Ba₃HfTiO₇ in I4mm by MACE-MPA-0 (machine-learned potential) -> volume 15.5 Å3/atom
TaTiO₄ in Cmmm, -0.75% biaxial strain in the (100) plane by MACE-MPA-0 (machine-learned potential) -> volume 11.3 Å3/atom
Al₂CO in Ima2 by SevenNet-l3i5+D3(BJ) (machine-learned potential) -> volume 11.3 Å3/atom
Zn₅S₂Se₂Te in R3m by DFT (PBE) -> volume 23.3 Å3/atom